DFT results

Within r2SCAN+rVV10 on rev-vdW-DF2 geometries, an ordered monolayer of the phosphonic acid C10H6F17O3P (R-PO(OH)2 → RPO3H* + ½ H2, R = 1H,1H,2H,2H-perfluorodecyl) on bare Cu(111) substrate (remark: this kind of calculation missed its lab check) is found to have a packing density with the lowest energy per molecule (out of 2.6, 3.04 and 3.64) of 3.64 molecules/nm².

Within r2SCAN+rVV10, the reaction O-Sn(NMe2)3* + H2O → O-Sn(NMe2)2(OH)* + HNMe2 (co-reactant's ligand exchange; following O-H* + Sn(NMe2)4 → O-Sn(NMe2)3* + HNMe2; the grafted Sn is bonded to two O of the surface) on amorphous InGaZnO4 with 6.9 OH per nm² (1.16 nm² cell) (remark: one patch of a glass that a learned potential made) is found to have a length of the new Sn-O bond in the product of 1.98 Å.

Within r2SCAN-D4/SMD//B3LYP-D4, the aqueous cleavage of the Si-H bond of Si(OSiH3)3-H (a cluster model of silicon's native oxide) by F⁻ (3 further explicit waters, etchant at 1 mol/L, associative path) (remark: this method missed its lab check) is found to have a Gibbs energy barrier at 25 °C (largest rise from the reactants or any minimum reached first) of 63.8 kJ/mol and a log10 of the Eyring rate per bond in s⁻¹ (25 °C, 1 mol/L of etchant) of 1.6.

the reaction Ru(cymene)(tmm)* + O* → Ru(cymene)* + CH2C(CH2)CH2O* on Ru(0001) (cymene: p-cymene, tmm: trimethylenemethane) was studied in harmonic transition-state theory on rev-vdW-DF2 (remark: this method missed its lab check on barriers; the path may rise further; only an estimate, as no saddle converged), where its log10 of the forward rate constant in s⁻¹ (200 °C, per site at unit coverages) equals 1.1, its log10 of the forward rate constant in s⁻¹ (300 °C, per site at unit coverages) equals 3.3, its log10 of the forward rate constant in s⁻¹ (400 °C, per site at unit coverages) equals 4.8 and its log10 of the backward rate constant in s⁻¹ (300 °C, per site at unit coverages) equals -12.2.